* CsRbW4O12 [F-43m]: PET-MAD-S 1.6 (machine-learned potential) highest Γ-point phonon frequency of the simulation cell 685.1 cm-1
* BaSrZrO4 (barium strontium zirconium oxide) [Cmcm]: SevenNet-0 (machine-learned potential) highest Γ-point phonon frequency of the simulation cell 788.4 cm-1
* CsScW2O8 [P-3m1]: r2SCAN highest Γ-point phonon frequency of the simulation cell 1018 cm-1
* Rb2SnClI5 [I4mm]: MACE-MPA-0 (machine-learned potential) highest Γ-point phonon frequency of the simulation cell 245.7 cm-1
* Al3GaP3As [Cm]: PBE highest Γ-point phonon frequency of the simulation cell 423.9 cm-1
* intermetallic Mg3Cu3Ag2 [C222]: PET-OMAD-S (machine-learned potential) highest Γ-point phonon frequency of the simulation cell 322.9 cm-1, excess enthalpy over a mechanical mixture of C222 Mg3Cu5 and C222 Mg3Ag5 25.59 meV/atom
* Ba6N2AsP [Fm-3m]: vdW-DF-cx highest Γ-point phonon frequency of the simulation cell 389.1 cm-1
* Sn3CdZnSe5 [Cm]: PET-OMat-S (machine-learned potential) highest Γ-point phonon frequency of the simulation cell 167.6 cm-1
* TaP (tantalum phosphide) [I41md]: PBEsol highest Γ-point phonon frequency of the simulation cell 417.3 cm-1
* GeS [R3m]: PBE highest Γ-point phonon frequency of the simulation cell 200.0 cm-1
* ordered SnSe0.5S0.5 [P4/mmm]: PBEsol highest Γ-point phonon frequency of the simulation cell 104.0 cm-1
* Al2AsP [P-4m2]: revPBE+D3(BJ) highest Γ-point phonon frequency of the simulation cell 433.9 cm-1, excess enthalpy over a mechanical mixture of F-43m AlP and F-43m AlAs 6.771 meV/atom